DFT (PBEsol) run on Au2InBi (P-6m2) (remark: doubtful) finished: AuBi–AuIn mixing energy (P63/mmc endmembers as reference) = 12.75 meV atom⁻¹